First-principles data

When CuZn2GaTe4 [I-42m] is calculated with full matrix elements in PBEsol, on HSE06's bands (remark: not converged), the μ_n computed using full matrix elements is 2100 cm²/(V s). When I-Cu2WS4 [I-42m] is calculated with full matrix elements in PBEsol, on HSE06's bands, the μ_n computed using full matrix elements is 47 cm²/(V s). When chalcopyrite GaLiTe2 [I-42d] is calculated with full matrix elements in PBEsol, on HSE06's bands, the μ_n computed using full matrix elements is 35 cm²/(V s). When Zn2CdMgS4 [I-42m] is calculated with full matrix elements in PBEsol, on HSE06's bands, the μ_n computed using full matrix elements is 320 cm²/(V s). We ran full matrix elements in PBEsol, on HSE06's bands on cristobalite-type BAsO4 and found that its μ_n computed using full matrix elements is 81 cm²/(V s). We ran full matrix elements in PBEsol, on HSE06's bands on AlNa3As2 [Ibam] and found that its μ_n computed using full matrix elements is 310 cm²/(V s). We ran full matrix elements in PBEsol, on HSE06's bands on sulvanite-type TaCu3Te4 and found that its μ_n computed using full matrix elements is 58 cm²/(V s). We ran full matrix elements in PBEsol, on HSE06's bands on spinel MgSc2Se4 [Fd-3m] and found that its μ_n computed using full matrix elements is 78 cm²/(V s). When Bi2OSe2 [P4/nmm] is calculated with full matrix elements in PBEsol, on HSE06's bands, the μ_n computed using full matrix elements is 430 cm²/(V s). We ran full matrix elements in PBEsol, on HSE06's bands on Sn3BaO4 [P-62c] and found that its μ_n computed using full matrix elements is 47 cm²/(V s). When RbNbO3 [P4mm] is calculated with full matrix elements in PBEsol, on HSE06's bands, the μ_n computed using full matrix elements is 24 cm²/(V s). When c-Si is calculated with full matrix elements in PBEsol, on HSE06's bands, the μ_n computed using full matrix elements is 1500 cm²/(V s). When MgMoN2 [P63/mmc] is calculated with full matrix elements in PBEsol, on HSE06's bands, the μ_n computed using full matrix elements is 170 cm²/(V s) and the μ_p (full-matrix-element calculation) is 600 cm²/(V s). We ran full matrix elements in PBEsol, on HSE06's bands on wurtzite BeO (carriers: electrons) and found that its μ_n computed using full matrix elements is 450 cm²/(V s). When SnZnAsP [I212121] is calculated with full matrix elements in PBEsol, on HSE06's bands, the μ_n computed using full matrix elements is 10000 cm²/(V s). We ran full matrix elements in PBEsol, on HSE06's bands on BeCd3S4 [I-42m] and found that its μ_n computed using full matrix elements is 320 cm²/(V s). We ran full matrix elements in PBEsol, on HSE06's bands on DyK3Sb2O6 [P-3m1] and found that its μ_n computed using full matrix elements is 20 cm²/(V s). We ran full matrix elements in PBEsol, on HSE06's bands on SnSe2 [R-3m] and found that its μ_n computed using full matrix elements is 140 cm²/(V s). We ran full matrix elements in PBEsol, on HSE06's bands on PtS2 [R-3m] (carriers: electrons) and found that its μ_n computed using full matrix elements is 150 cm²/(V s). When Ga2Ag2SeS3 [C2] is calculated with full matrix elements in PBEsol, on HSE06's bands, the μ_n computed using full matrix elements is 600 cm²/(V s) and the μ_p (full-matrix-element calculation) is 55 cm²/(V s). When Al2CuAgTe4 [I-4] is calculated with full matrix elements in PBEsol, on HSE06's bands, the μ_n computed using full matrix elements is 1600 cm²/(V s). We ran full matrix elements in PBEsol, on HSE06's bands on Be2Si2Sb3P [C2] and found that its μ_n computed using full matrix elements is 690 cm²/(V s) and its μ_p (full-matrix-element calculation) is 1600 cm²/(V s). When CsRb2BP2 [C2/c] is calculated with full matrix elements in PBEsol, on HSE06's bands, the μ_n computed using full matrix elements is 35 cm²/(V s). When Al4CON2 [I-42m] is calculated with full matrix elements in PBEsol, on HSE06's bands, the μ_n computed using full matrix elements is 480 cm²/(V s).